Simulation summary

| compound | space group | case | functional | computed energy band gap [eV] |
|---|---|---|---|---|
| CrNa₃O₄ (100) surface | #121 | 10.0 Å thick film | r2SCAN+rVV10 | 0.00 |
| Ta2NbGe2 | P4/mbm | (100) surface, 6.8 Å film | PBEsol | 0.00 |